Crystal  Symmetry  System  Functional  Remark  Result
Mg₄PbP₂As₂  P4/mmm  -  rSCAN  doubtful: the average over energy may be far from the value at the Fermi level itself, and can even change the other way  density of states N(E) averaged over approximately EF ± 0.2 eV 0.603 states/eV per atom
Ti₂Nb₂MoNi  P4mm  +3% biaxial strain in the (110) plane, other dimensions held  EV93  -  density of states N(E) averaged over approximately EF ± 0.2 eV 1.116 states/eV per atom
FeIr₄Zn₂Sn  P4/mmm  -  GGA-PBEsol  -  density of states N(E) averaged over approximately EF ± 0.2 eV 0.225 states/eV per atom; spin polarisation of the electronic states near the Fermi level 27.18 %; largest local spin magnetic moment μ_spin 3.171 μ_B; magnetocrystalline anisotropy energy (MAE, easy axis positive) -0.770 meV/atom; Ku -8.699 MJ/m³; orbital moment m_orb of the most strongly magnetic element 0.084 μ_B
Mn₂FePtPd₂  P4mm  +3% uniaxial strain along [110], other dimensions held  r2SCAN meta-GGA  not the ground state  density of states N(E) averaged over approximately EF ± 0.2 eV 0.485 states/eV per atom; spin polarisation of the electronic states near the Fermi level -53.06 %; largest local spin magnetic moment μ_spin 4.168 μ_B; E_strained − E_unstrained 7.881 meV/atom; uniaxial tensile stress (negative in compression) 5.154 GPa
Hf₂Ir₃Ni₃  Pmmm  +0.75% biaxial strain in the (010) plane  GGA-PBEsol  -  density of states N(E) averaged over approximately EF ± 0.2 eV 0.853 states/eV per atom; E_strained − E_unstrained 1.763 meV/atom; mean in-plane stress (negative in compression) 2.648 GPa
A15 Ti₃Ir  -  +1.5% uniaxial strain along [110]  HSE06 hybrid DFT  doubtful: the cells may differ in a second way, such as a distortion that only some of them made, so their differences needn't come from the stated change  density of states N(E) averaged over approximately EF ± 0.2 eV 0.675 states/eV per atom
Ta₄Pd  I4/m  at 5 GPa  BEEF-vdW  -  density of states N(E) averaged over approximately EF ± 0.2 eV 0.905 states/eV per atom
Hf₂V₃Rh  R3̄m  -  vdW-DF2  -  density of states N(E) averaged over approximately EF ± 0.2 eV 0.767 states/eV per atom
Zr₄PtIn₃  P4/mmm  -  r2SCAN meta-GGA  -  density of states N(E) averaged over approximately EF ± 0.2 eV 0.643 states/eV per atom; shear modulus (VRH average) 52.02 GPa; modulus of elasticity (Hill average) 134.7 GPa; elastic stiffness constant C11 162.8 GPa; elastic stiffness constant C12 72.91 GPa; elastic stiffness constant C13 87.91 GPa
VTe2  P-6m2  no spin  vdW-DF2  -  density of states N(E) averaged over approximately EF ± 0.2 eV 1.276 states/eV per atom
Sc₂PtPdGa₂  P6̄m2  on the lattice of Ti2PtPdGa2  OFR2  -  density of states N(E) averaged over approximately EF ± 0.2 eV 0.474 states/eV per atom
Mn₂Al  P6̄2m  -  GGA-PBEsol  -  density of states N(E) averaged over approximately EF ± 0.2 eV 1.390 states/eV per atom; spin polarisation of the electronic states near the Fermi level 54.34 %; largest local spin magnetic moment μ_spin 1.430 μ_B
Sc₄Bi₂PSe  P4/mmm  -  GGA-PBEsol  -  density of states N(E) averaged over approximately EF ± 0.2 eV 0.302 states/eV per atom; shear modulus (VRH average) 44.41 GPa; modulus of elasticity (Hill average) 111.9 GPa; elastic stiffness constant C11 180.9 GPa; elastic stiffness constant C12 26.14 GPa; elastic stiffness constant C13 26.47 GPa
Cu₂PbTe₃  Imm2  on the lattice of Cu2SnTe3  GGA-PBEsol  -  density of states N(E) averaged over approximately EF ± 0.2 eV 0.503 states/eV per atom
ZrW₂C₂  Immm  -  SCAN+rVV10  -  density of states N(E) averaged over approximately EF ± 0.2 eV 0.448 states/eV per atom
VMoS2Te2  R3m  on the lattice of WMoS2Te2  DFT-LDA  -  density of states N(E) averaged over approximately EF ± 0.2 eV 0.342 states/eV per atom; spin polarisation of the electronic states near the Fermi level -56.00 %; largest local spin magnetic moment μ_spin 0.713 μ_B